First-principles data

trigonal Ga3Se2S [P3m1], P dopant on a S site (site 2 of 2), substituted fraction x = 1/6
functional: DD-RSH-CAM
remark: doubtful
total spin magnetic moment of the cell: 1 Bohr magnetons

cubic hafnium pyrovanadate [Pa-3], C dopant on an O site (next to 2 V), substituted fraction x = 1/28
functional: DFT-PBEsol
total spin magnetic moment of the cell: 2 Bohr magnetons

cubic SiN2 [Pa-3], Zn dopant on a Si site, substituted fraction x = 1/16
functional: DFT (LDA)
remark: doubtful: the moment doesn't fit the electron count, so bands are partly filled on this k-mesh
total spin magnetic moment of the cell: 0.989 Bohr magnetons
maximum local spin moment: 0.102 Bohr magnetons

tetragonal indium phosphate [I-4], neutral P monovacancy, supercell of 30 atoms
functional: DFT (LDA)
total spin magnetic moment of the cell: 1 Bohr magnetons
maximum local spin moment: 0.436 Bohr magnetons

Ca3V2O8 [C2/m], Sn substituting for V, 1 in 8
functional: mTASK
total spin magnetic moment of the cell: 1 Bohr magnetons
maximum local spin moment: 0.775 Bohr magnetons

rhombohedral Y2MgGeO6 [R-3], neutral Ge monovacancy, supercell of 40 atoms
functional: DFT (LDA)
total spin magnetic moment of the cell: 4 Bohr magnetons
maximum local spin moment: 0.402 Bohr magnetons

cubic Ca4LiB3N6 [Im-3m], Sb dopant on a Ca site, with 12.5% antimony
functional: DFT (LDA)
remark: doubtful
total spin magnetic moment of the cell: 0.065 Bohr magnetons
maximum local spin moment: 0.006 Bohr magnetons

monoclinic GaSc7N8 [C2/m], neutral Sc monovacancy (site 2 of 4), supercell of 32 atoms
functional: DFT-r2SCAN
remark: doubtful: the moment doesn't fit the electron count, so bands are partly filled on this k-mesh
total spin magnetic moment of the cell: 1.611 Bohr magnetons
maximum local spin moment: 0.318 Bohr magnetons

monoclinic ZnMnSr2O2S2 [Cm], Hg dopant on a Zn site, substituted fraction x = 1/4
functional: DFT-r2SCAN
total spin magnetic moment of the cell: 0.000 Bohr magnetons
maximum local spin moment: 3.913 Bohr magnetons

RhTeBr [P3m1], Mn substituting for Rh, 1 in 9
functional: r2SCAN+rVV10
total spin magnetic moment of the cell: 4 Bohr magnetons
maximum local spin moment: 4.180 Bohr magnetons

half-Heusler PtTiGe, Na dopant on a Pt site, substituted fraction x = 1/8
functional: DFT-r2SCAN
total spin magnetic moment of the cell: 1 Bohr magnetons
maximum local spin moment: 0.175 Bohr magnetons

Cu2ZnSiSe4 [I-42m], neutral Zn-on-Si antisite, 32-atom cell
functional: DFT-r2SCAN
remark: doubtful: the moment doesn't fit the electron count, so bands are partly filled on this k-mesh
total spin magnetic moment of the cell: 0.570 Bohr magnetons
maximum local spin moment: 0.036 Bohr magnetons